{"compound": "Nb2Ti", "space_group": "P6_3/mmc, #194", "method": "r²SCAN", "remark": "doubtful: the cell and its end members may not have kept one structure", "alloy formation energy referenced to the P6/mmm phases of titanium and niobium [meV/atom]": 3.981}
{"compound": "Nb5Ti", "space_group": "P-6m2, #187", "method": "LDA", "remark": "doubtful: the cell and its end members may not have kept one structure", "alloy formation energy referenced to the P6/mmm phases of titanium and niobium [meV/atom]": 7.580}